DD-PBE0 on HSE06 geometries run on w-AlN, Zn–Zn defect pair (Zn(Al)–Zn(Al)), charge -1, spin 1/2, about Cs symmetry, nucleus: Zn with 4 N at 1.99 to 2.04 Å, part of the defect, 2.03 Å from the atom with the most spin finished: quadrupole coupling constant of ⁶⁷Zn = 20.1 MHz, spin-up minus spin-down electron count in the atom's Voronoi cell = 0.031 electrons
DD-PBE0 on HSE06 geometries run on wurtzite ZnO in P63mc, N on O's site next to S on O's site, charge 0, spin 1/2, about Cs symmetry, nucleus: Zn with 2 O at 1.95 Å, 1 N at 1.98 Å and 1 S at 2.26 Å, 1.98 Å from the atom with the most spin finished: quadrupole coupling constant of ⁶⁷Zn = 17.7 MHz, spin-up minus spin-down electron count in the atom's Voronoi cell = 0.037 electrons
DD-PBE0 on HSE06 geometries run on InGaZnO4 in P2/m, N on O's site next to N on O's site, Ga and Zn ordered in rows, charge +2, spin 1, on the O site with 2 Ga and 2 Zn at a mean 1.99 Å and the O site with 3 In and 1 Zn at a mean 2.12 Å, about C1 symmetry, nucleus: Zn with 3 O at 1.96 to 2.00 Å and 1 N at 2.08 Å, 2.83 Å from the atom with the most spin (remark: the ground state is unsure) finished: quadrupole coupling constant of ⁶⁷Zn = 13.4 MHz, spin-up minus spin-down electron count in the atom's Voronoi cell = 0.051 electrons
PBEsol on HSE06 geometries run on α-Al2O3 in R-3c, Zn on Al's site next to Zr on Al's site, charge +1, spin 1/2, about C1 symmetry, nucleus: Zn with 5 O at 1.88 to 2.23 Å, part of the defect, 2.41 Å from the atom with the most spin finished: quadrupole coupling constant of ⁶⁷Zn = 31.9 MHz, spin-up minus spin-down electron count in the atom's Voronoi cell = 0.050 electrons
PBEsol on HSE06 geometries run on cubic Y2O3 in Ia-3, Y-site Zn (Zn(Y)), charge 0, spin 1/2, on the Y site with 6 O at a mean 2.28 Å, about C1 symmetry, nucleus: Zn with 4 O at 2.00 to 2.21 Å, part of the defect, 2.86 Å from the atom with the most spin (remark: a lower, rearranged state exists; the sign means little, as η is near 1) finished: quadrupole coupling constant of ⁶⁷Zn = 6.68 MHz
PBEsol on HSE06 geometries run on 3C-GaP, Zn–H defect pair (Zn(Ga)–H(i)), charge -1, spin 1/2, about Cs symmetry, nucleus: Zn with 4 P at 2.33 to 2.42 Å and 1 H at 2.44 Å, part of the defect, 3.89 Å from the atom with the most spin (remark: this charge is never the stable one) finished: quadrupole coupling constant of ⁶⁷Zn = 12.2 MHz, spin-up minus spin-down electron count in the atom's Voronoi cell = 0.030 electrons